orthorhombic PbHg$_{4}$Te$_{5}$ (Imm2) by GW (G0W0@r²SCAN) → calculated band gap 1.00 eV
monoclinic CdBiS$_{2}$I (C2/m) by PBEsol → bulk modulus 41 GPa